We ran r2SCAN on interstitial O in zinc-blende GaAs (F-43m) (charge 0, C1 symmetry, local vibrational mode: the highest of 2, an asymmetric As-O-Ga stretch) and found that its harmonic vibrational wavenumber is 845 1/cm, its harmonic vibrational frequency (64-site supercell, single k-point) is 840 1/cm and its ¹⁸O-labelled mode wavenumber in the harmonic approximation (label replacing the ¹⁶O of the defect) is 801 1/cm.

When Ruddlesden-Popper Sr5Ti4O13 ((001) film at +1% biaxial strain, space group Cmc21, the ideal Ruddlesden-Popper cell's axes a ≤ b) is calculated with LDA (remark: not checked against measurements; functionals disagree on how polar it is; its symmetry isn't settled), the mean Ti polar displacement along the a axis is 0.029 Å, the average polar displacement of Ti along b is 0.029 Å and the mean Ti polar displacement ⟨u<sub>c</sub>⟩ is 0.000 Å.

When NH<sub>2</sub>O⁻-mediated Si–N bond breaking in the Si(OH)<sub>3</sub>-NH<sub>2</sub> cluster model of silicon nitride in water (3 further explicit waters, etchant at 1 mol/L, associative path) is calculated with r2SCAN-D4/SMD//B3LYP-D4 (remark: this method missed its lab check), the Gibbs energy ΔG at 25 °C of the third intermediate (an adduct) referenced to infinitely separated reactants is -17.1 kJ mol⁻¹, the ΔG(TS4) vs. separated reactants (Si–N cleavage, 25 °C) is -11.0 kJ mol⁻¹ and the G<sub>rel</sub> of the product complex (25 °C, reference: infinitely separated reactants) is -55.5 kJ mol⁻¹.

When Si(O)HBr → SiOBr + H (gas phase) is calculated with CCSD(T)//ωB97X-D3(BJ) (remark: not checked against measurements), the ΔE<sub>diss</sub>(0 K) is 3.49 eV.

We ran RPBE//rev-vdW-DF2 on the decomposition of surface-bound CH<sub>3</sub>NHC to surface-bound CH<sub>2</sub>NHC and hydrogen adatom on Ru(10-11) (remark: not checked against measurements) and found that its surface reaction energy ΔE, each adsorbate in its own cell is 0.25 eV.

When gaseous W(NMe2) (name: (dimethylamido)tungsten) is calculated with ωB97M-V//ωB97X-D3(BJ), the proportion of W 6s character in the vertically ionised molecular orbital is 84 %, the proportion of W 5d character in the vertically ionised molecular orbital is 11 % and the RMS radius of the vertically ionized orbital is 1.9 Å.

When gaseous Al(CH3)2F (10 Pa in 100 Pa of N2) is calculated with unimolecular rate theory on CCSD(T)//PBE0-D3(BJ) (remark: the same calculation in ωB97M-V missed its lab check on main-group rates), the log10 of the upper limit to the total single-step unimolecular decomposition rate in s⁻¹ at 100 °C is -30.7, the log10 of the upper limit to the total single-step unimolecular decomposition rate in s⁻¹ at 200 °C is -20.4, the log10 of the upper limit to the total single-step unimolecular decomposition rate in s⁻¹ at 300 °C is -13.7, the log10 of the upper limit to the total single-step unimolecular decomposition rate in s⁻¹ at 400 °C is -9.0 and the temperature for an upper-limit total one-step unimolecular decomposition rate of 0.01 s⁻¹ is 645 °C.

We ran ωB97M-V//ωB97X-D3(BJ) on the gas-phase dissociation WCl5(NHMe2)⁺ → WCl5⁺ + HNMe2 (remark: not checked against measurements; far from the other functionals) and found that its 0 K dissociation energy is 1.95 eV.

When the reaction Ga (second layer) + Si (top layer) → Ga (top layer) + Si (second layer) (direct exchange between the top two layers; the two bonded atoms swap places directly, with no adatom or vacancy to help) on biaxially strained (+3.0%) clean Si(001)-(2×1) (2.51 nm² cell) is calculated with transition-state theory on r2SCAN+rVV10 (remark: not checked against measurements; a bare dimer is flat rather than buckled in some state; a structure isn't fully relaxed; its electronic state is in doubt; on this stretched face a flat dimer may be lower; other bonds change too), the log10 of the rate constant in s⁻¹ at 400 °C is 0.8, the log10 of the rate constant in s⁻¹ at 600 °C is 3.7, the log10 of the rate constant in s⁻¹ at 800 °C is 5.6 and the log10 of the rate constant in s⁻¹ at 1000 °C is 6.8.

When a freestanding (011)-oriented ZrO<sub>2</sub> thin film 8 cation layers thick, cut from the ferroelectric orthorhombic Pca2_1 phase (polar axis c, 1×2 cell, with 1 × (F⁻ added on the positive face and O replaced by F on the negative face) per 76 Å² cell) is calculated with LDA on r2SCAN+rVV10 geometries (remark: not checked against measurements; includes the effect of the field from its faces' net charge; it may have no barrier to the lower form; only metastable), the area-normalized excess energy ΔE/2A (average of both faces, relative to the crystal and free HF and H<sub>2</sub>O at 0 K) is 1.398 J m⁻² and the relative energy ΔE with the bulk m-phase (P21/c) and isolated HF and H<sub>2</sub>O at 0 K as reference states is 452.8 meV per cation.

When the reaction aniline → NHPh* + H* (by N-H scission, opening one of the surface's Si-O bonds) on OCH<sub>3</sub>-covered SiO<sub>2</sub>(101) in the α-cristobalite phase with an areal density of 4.9 OCH<sub>3</sub>/nm² (1.63 nm² cell, gas at 10 Pa) is calculated with transition-state theory on rev-vdW-DF2//r2SCAN+rVV10 (remark: this method missed its lab check on sticking probabilities; with estimated vibrations), the log10 of the forward rate constant from the adsorbed state (s⁻¹) at 250 °C is -9.4.

When a substitutional La impurity at the Hf site (La<sub>Hf</sub>) in monoclinic ordered Hf<sub>0.5</sub>Zr<sub>0.5</sub>O<sub>2</sub> (Pc) (polar orthorhombic phase, Hf and Zr in alternate (001) planes, charge 0, spin 1/2, about C1 symmetry, nucleus: Hf with 7 O at 2.02 to 2.23 Å, 2.2 Å from the atom with the most spin) is calculated with HSE06 (remark: a lower, rearranged state exists; the defect's images may have set the spin's place; the isotropic part lacks core polarization), the isotropic hyperfine coupling constant of ¹⁷⁷Hf is -23.0 MHz and the ¹⁷⁷Hf dipolar HFC A<sub>dip</sub> (A∥ = A<sub>iso</sub> + 2A_dip) is -0.79 MHz.